Simulation summary

formula  symmetry  case  observed  method  remark  result
H-covered Si(001)-2×1, with one C atom just under the site  -  reaction H* + H* → H2(g) (recombinative desorption) at neighbouring atoms of two dimers in one row (Si-H and Si-H), 2.36 nm² cell  -  RPBE//r2SCAN+rVV10  not checked against measurements  reaction energy (to the separated products) 2.12 eV; reaction energy (to the adsorbed products, before desorption) 2.14 eV; desorption energy of the gaseous product -0.01 eV
diamond-cubic Ge  Fd-3m  Au on Ge's site  Ge (Fd-3m): defect level above the valence band 0.15 eV (for Au, acceptor), defect level below the conduction band 0.2 eV (for Au, acceptor)  DD-RSH-CAM  an unsure finite-size correction; spin-orbit coupling matters here, and is left out; less sure for a partly filled d or f shell; this method missed its lab check  transition level above valence band (0/-1) 0.32 eV; transition level below conduction band (0/-1) 0.39 eV
β-Si₃N₄(10-10) with 4.5 HCl/nm² adsorbed on the bare surface  -  1.32 nm² surface cell  -  r2SCAN+rVV10  a rebuilt layer, which a real surface needn't reach; from a provisional projection  mean H-N ICOHP (added H bonded to 1 N) -8.65 eV; mean H-N bond order ICOBI (added H bonded to 1 N) 0.86
tetragonal TiBaO₃  -  Ru at an interstitial site (Ruᵢ), Δμi = 0 for all elements, relative to the elemental phases  -  HSE  the perfect host is probably unstable at 0 K; a lower state may be missing; a hybrid suits this metal reservoir poorly; not checked against measurements  formation energy with Fermi level in mid gap 3.26 eV; most stable charge with Fermi level in mid gap 3 e; formation energy with Fermi level at valence band top (charge +4) -2.58 eV; formation energy with Fermi level at valence band top (charge +3) -1.79 eV; formation energy with Fermi level at valence band top (charge +2) 0.03 eV; formation energy with Fermi level at valence band top (charge +1) 2.13 eV